Calculated properties

trigonal Ca3S2Te in P-3m1 by PBEsol => effective mass of electrons 0.38 mₑ